Calculated properties

TiSSe in P63mc, sheet, 3 layers
functional: PBE+D3(BJ)
computed direct band gap: 0.584 eV

(11-20) SnHgNP surface in No. 156, 3.9 Å film
functional: PBEsol
computed direct band gap: 1.351 eV

Mg2SSe in P3m1
functional: PBE
computed direct band gap: 2.757 eV

(1 1 0) ZnBeO2 surface in No. 122, 9.1 Å film
functional: PBEsol
computed direct band gap: 2.716 eV